Simulation summary

r2SCAN+rVV10 gives wurtzite AlN with Ga on 4.17% of the cation sites and Gd on 4.17% of the cation sites (stress-free, one quasi-random Al44Ga2Gd2N48 cell) a mean Born effective charge of N (perpendicular to c) of -2.58 e and a mean Born effective charge of N (along c) of -2.72 e.